Computed values

According to r2SCAN, Cu$_7$Mn$_{11}$O$_{24}$ in P1, triclinic has a density of 5.57 g/cm³, an energy above the lowest-energy combination of other phases of 14 meV/atom and a cohesive energy per atom of 4.77 eV per atom. At the r2SCAN level, ErFe6Al6 in Immm, No. 71 shows a density of 6.06 g/cm³, an energy above the lowest-energy combination of other phases of -8 meV/atom and a total density of states (TDOS) at E$_F$ of 0.46 per eV per atom.